Crystal & System & Functional & Remark & Quadrupole coupling C_Q of ¹⁷O [MHz] \\
\hline
amorphous InGaZnO4 of low density (5.24 g/cm³) & O atom (bonded to 1 In and 2 Ga; to 1 In, 1 Ga and 1 Zn without the defect; 2.55 Å from the defect) at an O vacancy holding one H (charge -1; as H on metal; the missing O was bonded to 1 In, 1 Ga and 1 Zn; nearest metals Zn at 1.5 Å, Ga at 1.9 Å, In at 2.2 Å, Zn at 2.7 Å and In at 3.1 Å) & LAK on r2SCAN geometries & such values missed their lab check; a learned potential made the glass; metals trap two of the electrons, and in HSE06 such forms are almost never as stable as charge +1 & 4.86 \\